Calculated properties

Crystal, Space group, Functional, Remark, Minimum direct energy gap less the fundamental gap with the dielectric-dependent hybrid DD-r²SCANH [eV]
Sr2CuO2Cl, R-3m, DD-r2SCANH with spin-orbit coupling, -, 0.07
KAg2SbS4, I-42m, DD-r2SCANH with spin-orbit coupling, -, 0.82
chalcopyrite LiInTe₂, "I4̄2d, tetragonal", DD-r2SCANH with spin-orbit coupling, -, 0.00
high-temperature clinoenstatite (MgSiO3), C2/c, DD-r2SCANH, -, 0.15
Ba2Hf7O16, R-3, DD-r2SCANH with spin-orbit coupling, -, 0.21
Mg₂PN₃, "Cmc2₁, orthorhombic", DD-r2SCANH, -, 0.73
Nd₂Zr₂O₇, "Fd3̄m, cubic", DD-r2SCANH, 4f levels left out, 0.04
Li₂In₂SiS₆, "Cc, monoclinic", DD-r2SCANH with spin-orbit coupling, -, 0.00